First-principles data

compound & space group & case & method & result \\
\hline
Tl$_3$BSe$_3$ & P2$_1$/m & conduction electrons & HSE06 + spin-orbit coupling & maximum S²σ/τ at 300 K 9.6 ×10¹⁰ W/(m K² s); maximum S²σ/τ at 600 K 23 ×10¹⁰ W/(m K² s); maximum S²σ/τ at 900 K 38 ×10¹⁰ W/(m K² s) \\
podlesnoite (BaCa$_2$(CO$_3$)$_2$F$_2$) & - & - & DFT-r2SCAN & root-mean-square displacement of carbon atoms along a at 298 K 0.091 angstrom; rms displacement of C along the b axis at 298 K 0.086 angstrom; u$_{rms}$ of C along c at 298 K 0.083 angstrom; root-mean-square displacement of oxygen atoms along a at 298 K 0.100 angstrom; rms displacement of O along the b axis at 298 K 0.118 angstrom; u$_{rms}$ of O along c at 298 K 0.092 angstrom \\